DFT results

the gas-phase dissociative electron attachment e⁻ + InMe2(O2CH) → InMe2 + O2CH⁻ by ωB97M-V//ωB97X-D3(BJ) (remark: not checked against measurements) -> reaction threshold energy from thermochemistry at 0 K 1.24 eV
dissociative electron capture by gaseous ZnF(OH) to form the ZnF⁻ anion and neutral OH by PBE0-D3(BJ)//ωB97X-D3(BJ) (remark: not checked against measurements) -> reaction threshold energy from thermochemistry at 0 K 2.09 eV
the gas-phase dissociative ionization e⁻ + SbMe2(SMe) → SbMe2 + SMe⁺ + 2 e⁻ by B2GP-PLYP-D3(BJ)//ωB97X-D3(BJ) (remark: not checked against measurements) -> reaction threshold energy from thermochemistry at 0 K 11.66 eV
gas-phase electron–RuHCl2 collision process yielding the RuCl2⁺ fragment ion, a neutral H atom and 2 free electrons by ωB97M-V//ωB97X-D3(BJ) (remark: not checked against measurements) -> reaction threshold energy from thermochemistry at 0 K 12.02 eV